Calculated properties

Formula; Case; Theory; Remark; Result
native oxide of Co metal (wurtzite CoO(0001) model, 5.7 bridging OH groups per nm²); "reaction C6H11O* + H* → C6H12O at a full inhibitor layer of 3-hexyne (bound by hexyne + H* → C6H11*; 2.8 per nm²), 1.40 nm² periodic slab model"; rev-vdW-DF2//r2SCAN+rVV10; "r2SCAN+rVV10 missed its lab check on layers' densities and losses; this method nearly closes the oxide's gap"; "reaction energy (to the adsorbed products) 1.28 eV; reaction energy (to the separated products) 1.88 eV; desorption energy of the gaseous product 0.60 eV"
silicon (100)-(2×1) surface in which every dimer carries one OH group and one hydrogen atom (OH always on the same side of the row); reaction O-H* + MoOCl4 → O-MoOCl3* + HCl, 1.18 nm² periodic slab model; r2SCAN+rVV10; "not checked against measurements; other bonds change too"; "reaction energy (from the separated reactants to the adsorbed products) -2.53 eV; reaction energy (from the separated reactants to the separated products) -2.24 eV; desorption energy of the gaseous product 0.29 eV"
pristine NiAl(110); reaction Ru(EtCp)2 → Ru(EtCp)* + EtCp* (Ru(EtCp)2 = bis(ethylcyclopentadienyl)ruthenium), 0.92 nm² periodic slab model; RPBE//r2SCAN+rVV10; not checked against measurements; reaction energy (from the separated reactants to the adsorbed products, with the surface annealed) 1.97 eV
amorphous HfO2 with 6.7 OH/nm²; "reaction HfCl4 → HfCl3* + Cl* at a full inhibitor layer of phenylphosphonic acid (bound by PhPO3H2 + OH* → PC6H5O3* + H* + H2O; 3.3 per nm²), less one molecule per cell,, 1.19 nm² periodic slab model"; optB88-vdW//r2SCAN+rVV10; "not checked against measurements; in the adsorbed product the ligand only bridges to the surface; one patch of a glass that a learned potential made"; reaction energy (from the separated reactants to the adsorbed products) -1.14 eV
amorphous SiO2 with 4.1 OH per nm²; reaction O-H* + Ir(MeCp)(chd) → O-Ir(chd)* + MeCpH (Ir(MeCp)(chd) = (1,3-cyclohexadiene)(methylcyclopentadienyl)iridium), 1.45 nm² cell; rev-vdW-DF2//r2SCAN+rVV10; "not checked against measurements; one patch of a glass that a learned potential made; the slab has a lower form"; "reaction energy (from the separated reactants to the adsorbed products) -0.41 eV; reaction energy (from the separated reactants to the separated products) 1.01 eV; desorption energy of the gaseous product 1.42 eV"
bare TiN(100); reaction Y(MeCp)3 → Y(MeCp)2* + MeCp* (Y(MeCp)3 = tris(methylcyclopentadienyl)yttrium), 1.16 nm² cell; RPBE//r2SCAN+rVV10; "not checked against measurements; the path was followed in a higher electronic state"; reaction energy (from the separated reactants to the adsorbed products) 1.70 eV
Mo(110), with half a layer of O in threefold hollows (2×1); "reaction MoO2Cl2 → MoO2Cl* + Cl* at a full inhibitor layer of butanethiol (bound by BuSH → C4H9S* + ½ H2; 5.0 per nm²), less one molecule per cell,, 1.82 nm² cell"; r2SCAN+rVV10; "not checked against measurements; the reference layer relaxed to a lower form"; reaction energy (from the separated reactants to the adsorbed products) -0.39 eV
amorphous WO3 with an OH density of 4.1 nm⁻², as a model of native W oxide; "reaction C6H11* + H2 → C6H12 + H* at a full inhibitor layer of 3-hexyne (bound by hexyne + H* → C6H11*; 2.7 per nm²), 1.46 nm² periodic slab model"; ωB97M-V//r2SCAN+rVV10; "r2SCAN+rVV10 missed its lab check on layers' densities and losses; one patch of a glass that a learned potential made"; "reaction energy (from the separated reactants to the adsorbed products) -0.45 eV; reaction energy (from the separated reactants to the separated products) -0.26 eV; desorption energy of the gaseous product 0.19 eV"
amorphous Al2O3 with 7.2 OH/nm²; "reaction [C2H3O2]* + MoO2(acac)2 → acac* + [C2H3O2]MoO2(acac)* (MoO2(acac)2 = bis(acetylacetonato)dioxomolybdenum) at a full inhibitor layer of acetic acid (bound by AcOH + OH* → C2H3O2* + H2O; 5.4 per nm²), less one molecule per cell,, 1.11 nm² periodic slab model"; HSE06-D3(BJ)//r2SCAN+rVV10; "not checked against measurements; one patch of a glass that a learned potential made; the reference layer relaxed to a lower form; the slab has a lower form"; reaction energy (from the separated reactants to the adsorbed products) 0.48 eV
pristine W(110); "reaction C9H13O3Si* + H2O → SiPh(OMe)3 + OH* at a full inhibitor layer of trimethoxy(phenyl)silane (bound by SiPh(OMe)3 → SiC9H13O3* + ½ H2; 1.3 per nm²), 1.48 nm² periodic slab model"; optB88-vdW//r2SCAN+rVV10; "r2SCAN+rVV10 missed its lab check on layers' densities and losses; some of the layer's molecules broke further as it was packed"; "reaction energy (from the separated reactants to the adsorbed products) -1.45 eV; reaction energy (from the separated reactants to the separated products) 1.53 eV; desorption energy of the gaseous product 2.99 eV"
uncovered cubic TaN(100) in a distorted form; "reaction Mo(cht)(CO)3 → C10H7MoO3* + H* (by C-H scission, on the surface's metal atoms; Mo(cht)(CO)3 = tricarbonyl(cycloheptatriene)molybdenum), 1.54 nm² periodic slab model"; RPBE//r2SCAN+rVV10; "not checked against measurements; its electronic state is in doubt; the ideal slab's distortion is peculiar to this cell"; reaction energy (from the separated reactants to the adsorbed products) -0.85 eV
amorphous Si2N2O with 1.7 NH2, 3.4 OH and 3.4 NH per nm²; reaction O-H* + Ru(dmbd)(CO)3 → O-Ru(CO)3(dmbd·H)* (Ru(dmbd)(CO)3 = tricarbonyl(2,3-dimethylbutadiene)ruthenium), 1.18 nm² cell; r2SCAN+rVV10; "not checked against measurements; its edge-sharing tetrahedra may be unusually reactive; one patch of a glass that a learned potential made; the slab has a lower form"; reaction energy (from the separated reactants to the adsorbed products, with the surface annealed) -0.34 eV
pristine Ru(0001); reaction Ru(acac)3 → Ru(acac)2* + acac* (Ru(acac)3 = tris(acetylacetonato)ruthenium), 1.57 nm² periodic slab model; r2SCAN+rVV10; not checked against measurements; reaction energy (from the separated reactants to the adsorbed products) -4.64 eV
pristine Pt(111); "reaction [C4H7O]* + MoCl5 → Cl* + [C4H7O]MoCl4* at a full inhibitor layer of butanal (bound by butanal → C4H7O* + ½ H2; 5.4 per nm²), 1.67 nm² periodic slab model"; r2SCAN+rVV10; "not checked against measurements; the reference layer relaxed to a lower form"; reaction energy (from the separated reactants to the adsorbed products) 0.23 eV
pristine Cu(111); "reaction [C6H6N]* + Hf(MeCp)2Me2 → Me* + [C6H6N]Hf(MeCp)2Me (Hf(MeCp)2Me2 = dimethylbis(methylcyclopentadienyl)hafnium) at a full inhibitor layer of aniline (bound by aniline → C6H6N* + ½ H2; 5.4 per nm²), 1.48 nm² periodic slab model"; optB88-vdW//r2SCAN+rVV10; "not checked against measurements; a surface atom is drawn up, over an unknown barrier; the separated products may be too high"; reaction energy (from the separated reactants to the separated products) 1.76 eV
amorphous MoO3 with 4.1 OH/nm² (model of the native oxide on Mo); "reaction O-H* + Hf(NMe2)4 → O-Hf(NMe2)3* + HNMe2 (Hf(NMe2)4 = tetrakis(dimethylamido)hafnium) at a full inhibitor layer of pyridine (bound by pyridine → C5H4N* + H*; 2.0 per nm²), less one molecule per cell,, 1.46 nm² periodic slab model"; optB88-vdW//r2SCAN+rVV10; "not checked against measurements; a structure isn't fully relaxed; its electronic state is in doubt; one patch of a glass that a learned potential made"; reaction energy (from the separated reactants to the separated products) -1.76 eV
amorphous Si3N4 with 4.3×10¹⁴ cm⁻² NH2 and 4.3×10¹⁴ cm⁻² NH; "reaction N-H* + Ru(tmm)(CO)3 → N-Ru(CO)3(tmm·H)* (Ru(tmm)(CO)3 = tricarbonyl(trimethylenemethane)ruthenium) at a full inhibitor layer of 1,2-ethanedithiol (bound by ethanedithiol + NH2* → C2H5S2* + NH3; 3.4 per nm²), less one molecule per cell,, 1.16 nm² periodic slab model"; r2SCAN+rVV10; "not checked against measurements; its edge-sharing tetrahedra may be unusually reactive; one patch of a glass that a learned potential made; the reference layer relaxed to a lower form; the slab has a lower form"; reaction energy (from the separated reactants to the adsorbed products) 0.26 eV
NiSi(010) without adsorbates, in the Pnma convention that takes b as the shortest axis; "reaction MoO2Cl2 → MoO2Cl* + Cl* at a full inhibitor layer of butanethiol (bound by BuSH → C4H9S* + H*; 4.4 per nm²), less one molecule per cell,, 1.13 nm² periodic slab model"; optB88-vdW//r2SCAN+rVV10; "not checked against measurements; the reference layer relaxed to a lower form; the slab has a lower form"; reaction energy (from the separated reactants to the adsorbed products) -2.34 eV
hydroxylated monoclinic ZrO2(-111) slab with 4.5 bridging OH groups per square nanometre, bearing the O-H* + MoO2Br2 → O-MoO2Br* + HBr product; reaction MoO2Br* + H2 → (MoO2Br·H2)* (with its H-H bond parted), 1.33 nm² periodic slab model; ωB97M-V//r2SCAN+rVV10; "not checked against measurements; a structure isn't fully relaxed"; reaction energy (from the separated reactants to the adsorbed products) -0.96 eV
bare Co(0001); "reaction C5H14NSi* → CH3* + C4H11NSi* at a full inhibitor layer of (dimethylamino)trimethylsilane (bound by SiMe3(NMe2) → SiC5H14N* + ½ H2; 2.0 per nm²), 1.47 nm² cell"; RPBE//r2SCAN+rVV10; "r2SCAN+rVV10 missed its lab check on layers' densities and losses; the products may lie far above their lowest places"; reaction energy (to the adsorbed products) 0.72 eV
Ge(100)-(2×1) with H-Ge-Ge-H surface dimers (one H per dimer atom); reaction Si2H6 → SiH2(SiH3)* + H*, 1.28 nm² periodic slab model; optB88-vdW//r2SCAN+rVV10; not checked against measurements; reaction energy (from the separated reactants to the adsorbed products) -0.35 eV
hydroxylated rutile SnO2(110), with 4.7 terminal OH and 4.7 bridging OH per nm²; reaction Ru(tmm)(CO)3 → Ru(tmm)(CO)2* + CO (Ru(tmm)(CO)3 = tricarbonyl(trimethylenemethane)ruthenium), 1.29 nm² periodic slab model; HSE06-D3(BJ)//r2SCAN+rVV10; "not checked against measurements; sensitive to the slab's thickness"; "reaction energy (from the separated reactants to the adsorbed products) 0.46 eV; reaction energy (from the separated reactants to the separated products) 0.69 eV; desorption energy of the gaseous product 0.23 eV"
disordered RuO2 layer on Ru(0001), with 3.8 OH per nm² (a model of ruthenium's native oxide); "reaction [C6H6N]* + MoCl5 → Cl* + [C6H6N]MoCl4 at a full inhibitor layer of aniline (bound by aniline + OH* → C6H6N* + H2O; 3.8 per nm²), 1.57 nm² cell"; rev-vdW-DF2//r2SCAN+rVV10; "not checked against measurements; its electronic state is in doubt; one patch of a glass that a learned potential made"; reaction energy (from the separated reactants to the separated products) -0.02 eV
Si0.5Ge0.5(100) with Si-OH and Ge-H on every dimer, zigzagging between the two sides of the row; reaction O-H* + Hf(NMe2)4 → O-Hf(NMe2)3* + HNMe2 (Hf(NMe2)4 = tetrakis(dimethylamido)hafnium), 1.22 nm² periodic slab model; HSE06-D3(BJ)//r2SCAN+rVV10; "not checked against measurements; one random arrangement of the alloy"; "reaction energy (from the separated reactants to the adsorbed products) -2.34 eV; reaction energy (from the separated reactants to the separated products) -1.63 eV; desorption energy of the gaseous product 0.71 eV"
clean C54-TiSi2(001); reaction Hf(MeCp)2Me(OMe) → Hf(MeCp)2Me* + OMe* (Hf(MeCp)2Me(OMe) = methoxo(methyl)bis(methylcyclopentadienyl)hafnium), 1.57 nm² periodic slab model; RPBE//r2SCAN+rVV10; "not checked against measurements; other bonds change too; the slab has a lower form"; reaction energy (from the separated reactants to the adsorbed products, with the surface annealed) 0.59 eV
bare CoSi2(111), ending in a Si-Co-Si trilayer; "reaction MoCl5 → MoCl4* + Cl* at a full inhibitor layer of (dimethylamino)trimethylsilane (bound by SiMe3(NMe2) → SiC5H14N* + H*; 2.7 per nm²), 1.10 nm² cell"; rev-vdW-DF2//r2SCAN+rVV10; "not checked against measurements; includes a rearrangement of the surface; other bonds change too; the inhibitors move aside, over an unknown barrier"; reaction energy (from the separated reactants to the adsorbed products) -1.80 eV